Calculated properties

AlAs in F4̄3m, uniaxial strain ⊥ (110), zero transverse strain
functional: r2SCAN meta-GGA
minimum eigenvalue of the acoustic tensor at 21% tensile strain: 13.9 GPa